Calculated properties

Crystal; Space group; Case; Theory; Theoretical energy gap [eV]
ZrIr₂SiGe; No. 107; uniaxial [001] strain of -3%; SOGGA11; 0.0
Pt7Ge3Si; P-6m2; on the lattice of Ni7Ge3Si; HSE06; 0.0